Computed values

Within r²SCAN molecular dynamics, the recoil ejection of HfF from the surface of reconstruction of clean monoclinic HfO$_{2}$(001) in which 2 F were then put in place of O at 11.4 per nm² (one trajectory at a recoil energy of 22.13 eV, collective outward-normal kick to HfF including bridging ligands, 3 Hf-O, 3 Hf-F and 1 F-Hf surface bonds, Hf 1.41 Å below the highest atom, 1.06 nm² cell, 0 K, departing species defined as the kicked atoms and any ligands hanging on them, excluding any that split off) (remark: may be off, as the trajectory didn't conserve energy well) is found to have a Δz$_{frag}$ at t = 117.57 fs of 3.53 Å, a Δz$_{frag}$ at t = 142.71 fs of 4.03 Å, a Δz$_{frag}$ at t = 169.12 fs of 4.52 Å, a Δz$_{frag}$ at t = 202.34 fs of 5.01 Å, a Δz$_{frag}$ at t = 242 fs of 5.52 Å and a Δz$_{frag}$ at t = 278.97 fs of 6.01 Å.
A gain peak (mostly the O-H stretch of weakly hydrogen-bonded OH bonded to Si; the 2nd highest in wavenumber of 3 such) in the infrared difference spectrum (after less before, reacting groups only, field normal to the surface, 20 cm-1 line width) of the step O-MoOCl3* + H → O-MoOCl2* + HCl (earlier: MoOCl4 binds at O-H and loses Cl as HCl) on low-cristobalite SiO$_{2}$(101) (single-silanol coverage: 4.9 nm⁻²) (cell area 1.6 nm²) was studied in r²SCAN+rVV10 (remark: not checked against measurements; the product may have lower forms), where its increase in I$_{IR}$ per cell, reported as one line of the same peak amplitude equals 7.3 km/mol.